Simulation summary

LAK ΔSCF on r2SCAN geometries predicts that an O atom (neighbours Zn at 1.85 Å (which has 3 O), Ga at 1.92 Å (4 O), Zn at 2.14 Å (4 O), In at 2.41 Å (6 O); 1.92 Å from the defect) at an O vacancy (charge +2; the missing O was bonded to 1 Ga and 2 Zn; nearest metals Zn at 2.0 Å, Zn at 2.0 Å, Ga at 2.6 Å, Ga at 2.9 Å and In at 3.7 Å) in InGaZnO4 (amorphous) (remark: not checked against measurements; a learned potential made the glass; includes a lasting rearrangement of the glass; without the cell's charged background, about 0.2 eV higher per unit of positive charge) has an O 1s XPS binding energy shift vs. the mean over O atoms in the defect-free film of 0.24 eV.